Calculated properties

Q: What does ωB97M-V//ωB97X-D3(BJ) give for the gas-phase protolysis BF2CH3 + HF → BF3 + CH4?
A: The Eckart tunneling factor at the highest transition state (100 °C) is 2.9, the Eckart tunneling factor at the highest transition state (200 °C) is 1.8, the Eckart tunneling factor at the highest transition state (300 °C) is 1.5 and the Eckart tunneling factor at the highest transition state (400 °C) is 1.3.

Q: What does ωB97M-V//ωB97X-D3(BJ) give for the protolytic ligand exchange Al(CH3CH(CH3)O)(CH3)Cl + HCl → Al(CH3CH(CH3)O)Cl2 + CH4 in the gas phase?
A: The Eckart tunneling factor at the highest transition state (100 °C) is 1.5, the Eckart tunneling factor at the highest transition state (200 °C) is 1.3, the Eckart tunneling factor at the highest transition state (300 °C) is 1.2 and the Eckart tunneling factor at the highest transition state (400 °C) is 1.1.

Task: estimate the ωB97M-V//ωB97X-D3(BJ) result for the gas-phase formation of WH2(O)2 and AlH2Cl from WH(O)2Cl and AlH3 via ligand exchange.
Answer: Eckart tunneling factor at the highest transition state (100 °C) 1, Eckart tunneling factor at the highest transition state (200 °C) 1, Eckart tunneling factor at the highest transition state (300 °C) 1 and Eckart tunneling factor at the highest transition state (400 °C) 1

Task: estimate the ωB97M-V//ωB97X-D3(BJ) result for the homogeneous gas-phase protolytic reaction between Ta(CH3O)Br4 and CH3OH producing Ta(CH3O)2Br3 and HBr.
Answer: Eckart tunneling factor at the highest transition state (100 °C) 1, Eckart tunneling factor at the highest transition state (200 °C) 1, Eckart tunneling factor at the highest transition state (300 °C) 1 and Eckart tunneling factor at the highest transition state (400 °C) 1

Q: What does ωB97M-V//ωB97X-D3(BJ) (ωB97X-V for some structures) give for the formation of W(SiH3O)(SiH3)F4 from WOF4 and Si2H6 via gas-phase addition?
A: The Eckart tunneling factor at the highest transition state (100 °C) is 1, the Eckart tunneling factor at the highest transition state (200 °C) is 1, the Eckart tunneling factor at the highest transition state (300 °C) is 1 and the Eckart tunneling factor at the highest transition state (400 °C) is 1.

Task: estimate the ωB97M-V//ωB97X-D3(BJ) result for the gas-phase abstraction AlH(CH3)2 + CF3 → Al(CH3)2 + CHF3.
Answer: Eckart tunneling factor at the highest transition state (100 °C) 1.2, Eckart tunneling factor at the highest transition state (200 °C) 1.1, Eckart tunneling factor at the highest transition state (300 °C) 1.1 and Eckart tunneling factor at the highest transition state (400 °C) 1

Q: What does ωB97M-V//ωB97X-D3(BJ) give for the vapor-phase protolysis SiCl2(CH3)(N(CH3)2) + HCl -> SiCl3N(CH3)2 + CH4?
A: The Eckart tunneling factor at the highest transition state (100 °C) is 1.2, the Eckart tunneling factor at the highest transition state (200 °C) is 1.1, the Eckart tunneling factor at the highest transition state (300 °C) is 1.1 and the Eckart tunneling factor at the highest transition state (400 °C) is 1.

Task: estimate the ωB97M-V//ωB97X-D3(BJ) result for the gas-phase oxygen transfer RhH(PF3)3 + N2O → RhH(O)(PF3)3 + N2.
Answer: Eckart tunneling factor at the highest transition state (100 °C, singlet path) 1.4, Eckart tunneling factor at the highest transition state (200 °C, singlet path) 1.3, Eckart tunneling factor at the highest transition state (300 °C, singlet path) 1.2 and Eckart tunneling factor at the highest transition state (400 °C, singlet path) 1.1

Q: What does ωB97M-V//ωB97X-D3(BJ) give for the gas-phase protolysis In(CH3)2Cl + HCl → In(CH3)Cl2 + CH4?
A: The Eckart tunneling factor at the highest transition state (100 °C) is 2.2, the Eckart tunneling factor at the highest transition state (200 °C) is 1.6, the Eckart tunneling factor at the highest transition state (300 °C) is 1.4 and the Eckart tunneling factor at the highest transition state (400 °C) is 1.3.

Q: What does ωB97M-V//ωB97X-D3(BJ) give for the homogeneous gas-phase protolytic reaction between SiCl(CH3)3 and PH3 producing CH3SiCl(CH3)PH2 and CH4?
A: The Eckart tunneling factor at the highest transition state (100 °C) is 1.8, the Eckart tunneling factor at the highest transition state (200 °C) is 1.4, the Eckart tunneling factor at the highest transition state (300 °C) is 1.3 and the Eckart tunneling factor at the highest transition state (400 °C) is 1.2.

Task: estimate the ωB97M-V//ωB97X-D3(BJ) result for the gas-phase protolysis Pt(CH3)3Cp + HI → Pt(CH3)3I + CpH.
Answer: Eckart tunneling factor at the highest transition state (100 °C) 1.1, Eckart tunneling factor at the highest transition state (200 °C) 1.1, Eckart tunneling factor at the highest transition state (300 °C) 1 and Eckart tunneling factor at the highest transition state (400 °C) 1

Task: estimate the ωB97M-V//ωB97X-D3(BJ) result for the gas-phase protolysis Pt(MeCp)(CH3)3 + CH3SH → Pt(CH3S)(MeCp)(CH3)2 + CH4.
Answer: Eckart tunneling factor at the highest transition state (100 °C) 3.2, Eckart tunneling factor at the highest transition state (200 °C) 1.9, Eckart tunneling factor at the highest transition state (300 °C) 1.5 and Eckart tunneling factor at the highest transition state (400 °C) 1.4

Task: estimate the ωB97M-V//ωB97X-D3(BJ) result for the vapor-phase conversion of HfI4 to Hf(CH3CH(CH3)O)I3 by protonolysis with CH3CH(CH3)OH (byproduct HI).
Answer: Eckart tunneling factor at the highest transition state (100 °C) 1, Eckart tunneling factor at the highest transition state (200 °C) 1, Eckart tunneling factor at the highest transition state (300 °C) 1 and Eckart tunneling factor at the highest transition state (400 °C) 1

Task: estimate the ωB97M-V//ωB97X-D3(BJ) result for the gas-phase protolysis Ir(EtCp)(CO)2 + HCOOH → Ir(HCOO)(CO)2 + EtCpH (EtCpH: 1-ethylcyclopentadiene).
Answer: Eckart tunneling factor at the highest transition state (100 °C) 4.2, Eckart tunneling factor at the highest transition state (200 °C) 2.4, Eckart tunneling factor at the highest transition state (300 °C) 1.8 and Eckart tunneling factor at the highest transition state (400 °C) 1.5

Q: What does ωB97M-V//ωB97X-D3(BJ) give for the homogeneous gas-phase protolytic reaction between W(CH3)6 and N2H4 producing W(NH2NH)(CH3)5 and CH4?
A: The Eckart tunneling factor at the highest transition state (100 °C) is 2.9, the Eckart tunneling factor at the highest transition state (200 °C) is 1.9, the Eckart tunneling factor at the highest transition state (300 °C) is 1.5 and the Eckart tunneling factor at the highest transition state (400 °C) is 1.3.

Q: What does ωB97M-V//ωB97X-D3(BJ) (ωB97X-V for some structures) give for the homogeneous gas-phase protolytic reaction between MoH2(O)Cl2 and H2 producing MoH3(O)Cl and HCl?
A: The Eckart tunneling factor at the highest transition state (100 °C) is 1.4, the Eckart tunneling factor at the highest transition state (200 °C) is 1.2, the Eckart tunneling factor at the highest transition state (300 °C) is 1.2 and the Eckart tunneling factor at the highest transition state (400 °C) is 1.1.